Compound & Symmetry & Functional & Calculated electronic band gap [eV] \\
\hline
tetragonal TiRu5Si4 & P4/mmm & HSEsol & 0.00 \\